Q: What does PET-OMat-S+D3(BJ) (machine-learned potential) give for C20H12N4S4 in No. 15 (at 1 GPa) (remark: without LO-TO splitting)?
A: The highest optical phonon frequency at Γ is 3192 cm⁻¹.

Task: estimate the DFT-r2SCAN result for MgSiCo2 in Fm-3m.
Answer: elastic tensor component C44 123.3 GPa, ν_VRH 0.254, polycrystalline longitudinal sound velocity 7.290 km s⁻¹, transverse elastic wave velocity in the polycrystal 4.184 km s⁻¹ and Debye temperature derived from elastic moduli 618.9 K

Task: estimate the PET-OMAD-S (machine-learned potential) result for MgCd4Se5 in No. 82.
Answer: arithmetic mean of the Voigt and Reuss shear moduli 13.97 GPa, Young's modulus (Voigt–Reuss–Hill average) 38.29 GPa, elastic tensor component C11 64.34 GPa, elastic tensor component C12 39.57 GPa, elastic tensor component C13 44.06 GPa and elastic tensor component C33 59.61 GPa

Task: estimate the PET-MAD-S 1.6 (machine-learned potential) result for AlGa3P4 in No. 156.
Answer: average volume per atom 20 Å³/atom

Q: What does optPBE-vdW give for Zr6IrSe2 in No. 189 (remark: doubtful: the k-mesh, or the interpolation on it, may be too coarse)?
A: The density of electronic states g(E) within roughly 0.2 eV on either side of the Fermi level is 0.595 states/eV per atom.

Q: What does DFT-r2SCAN give for Mn13Fe3 in No. 38?
A: The net spin moment is 3.6 μB per atom.

Q: What does DFT-HSE06 give for Mn2FeGe3 in No. 65?
A: The net spin moment is 1.6 μB per atom.

Q: What does DFT-HSE06 give for BeHgCdS3 in No. 44 (remark: doubtful: it includes the strain energy of another functional's geometry)?
A: The formation energy from the elements is -0.6 eV atom⁻¹.

Task: estimate the DFT-PBEsol result for In3P2As in No. 119.
Answer: average volume per atom 26 Å³/atom

Q: What does HISS give for NiCo4Ge2 in R-3m (+1.5% biaxial strain in the (0001) plane)?
A: The density of electronic states g(E) within roughly 0.2 eV on either side of the Fermi level is 0.292 states/eV per atom, the spin polarization near the Fermi level is -19.84 % and the highest spin moment of any atom is 1.870 μ_B.

Task: estimate the DFT-r2SCAN result for CdScPdNi in No. 216.
Answer: average volume per atom 16 Å³/atom

Task: estimate the DFT-PBEsol result for Ba2HfGeO6 in No. 123 (uniaxial strain ∥ [100]: -2%).
Answer: lattice parameter c 7.945 Å, density ρ 7.927 g/cm3, average nearest-neighbor distance ⟨dNN⟩ 2.120 Å, minimum distance from O to its nearest neighbors 1.865 Å, longest O bond length in the first coordination shell 2.050 Å and ⟨ε⊥⟩ 0.476 %